DFT results

Calculations on P on F's site in CaF2 (Fm-3m) with r²SCAN yield a nearest-neighbour distance d_NN of P (neighbour: F), charge +1 of 1.75 Å, a distance of the P atom from the lattice site, charge +1 of 0.44 Å, a nearest-neighbour distance d_NN of P (neighbour: F), charge 0 of 1.92 Å, a distance of the P atom from the lattice site, charge 0 of 0.35 Å, a nearest-neighbour distance d_NN of P (neighbour: Ca), charge -1 of 2.54 Å and a distance of the P atom from the lattice site, charge -1 of 0.01 Å.

Calculations on a P-for-Mg substitution in sellaite (MgF2) with r²SCAN yield a nearest-neighbour distance d_NN of P (neighbour: F), charge +3 of 1.61 Å, a distance of the P atom from the lattice site, charge +3 of 0.00 Å, a nearest-neighbour distance d_NN of P (neighbour: F), charge +1 of 1.70 Å, a distance of the P atom from the lattice site, charge +1 of 0.04 Å, a nearest-neighbour distance d_NN of P (neighbour: F), charge 0 of 2.00 Å and a distance of the P atom from the lattice site, charge 0 of 0.01 Å.